Computed values

We ran DFT-LDA on BiGaSnTe [R3m] and found that its bulk modulus is 32 GPa.
When RuCo8 [I4/mmm] is calculated with MACE-MPA-0 (machine-learned potential), the bulk modulus is 201 GPa.
We ran DFT (PBEsol) on Pt5Ag [Cmmm] and found that its bulk modulus is 255 GPa.
When TaCo4Ga3 [I4/mmm] is calculated with DFT (PBEsol), the bulk modulus is 210 GPa.